Simulation summary

We ran r2SCAN+rVV10 on rutile-structured TiO2 with 1 magnesium substituted for titanium and 2 interstitially incorporated hydrogen per 8 formula units (lowest-energy configuration in the search, zero-stress geometry, symmetry Cm) (remark: not checked against measurements) and found that its oxygen character of the valence-band-edge states is 0.96, its fraction of Ti character at the bottom of the conduction band is 0.94 and its fraction of O character at the bottom of the conduction band is 0.06.
We ran r2SCAN-D4//ωB97X-D3(BJ) on the gas-phase dissociative electron attachment e⁻ + ReOBr → ReO + Br⁻ (remark: not checked against measurements; a ground state's spin is unsure; lacks the spin-orbit correction) and found that its thermochemical reaction threshold ΔE(0 K) is 0.89 eV.